Computed values

Within ωB97X-D3(BJ), the gas-phase protolysis SiCl3F + HF → SiCl2F2 + HCl is found to have an internuclear separation of the reacting Si–Cl bond in the first reactant of 2.01 Å, a BO_Mayer(Si–Cl) of the reacting bond in reactant 1 of 1.26, a q(Si) (Hirshfeld, reactant 1) of 0.42 e, a d(H–F) of the reacting bond in the second reactant of 0.93 Å and a Mayer bond order of the reacting H-F bond in the second reactant of 0.97.

the gas-phase SiCl(CH3)3 + SiCl3 → Si(CH3)3 + SiCl4 abstraction transition state (doublet path) was studied in ωB97X-D3(BJ), where its Si-Cl distance (breaking bond) equals 2.62 Å, its bond order (Mayer) of the Si–Cl bond undergoing cleavage equals 0.37, its distance between the Si and Cl atoms of the bond being made equals 2.26 Å and its Mayer bond order of the forming Si-Cl bond equals 0.78.

Within ωB97X-D3(BJ), the gas-phase addition MoO2Br2 + SiCl(CH3)3 → MoO(Si(CH3)3(O))Br2Cl is found to have an interatomic distance of the former Si–Cl bond in the product of 4.89 Å, a Mayer's bond order for the ruptured silicon-chlorine bond in the reaction product of 0.00, a d(Mo–Cl) of the new bond in the product of 2.29 Å, a MBO of the newly formed Mo–Cl bond in the product of 1.07, a d(Si–O) of the new bond in the product of 1.72 Å and a MBO of the newly formed Si–O bond in the product of 0.81.

Within ωB97X-D3(BJ), the formation of CH3Si(CH3)2SiHCl2 from SiCl(CH3)3 and SiHCl via gas-phase insertion is found to have an interatomic distance of the former Si–Cl bond in the product of 3.56 Å, a Mayer's bond order for the ruptured silicon-chlorine bond in the reaction product of 0.00, a Si-Si distance (new bond in the product) of 2.32 Å, a Si-Si Mayer bond order (new bond in the product) of 0.89, a d(Si–Cl) of the new bond in the product of 2.06 Å and a MBO of the newly formed Si–Cl bond in the product of 1.13.